When tetragonal ordered Sr0.5Ca1.5Zn [No. 99] is calculated with r2SCAN meta-GGA, the perceptual lightness L* is 88, the CIELAB red-green coordinate a* is -4, the yellowness (b*) is 18 and the C*ab is 18.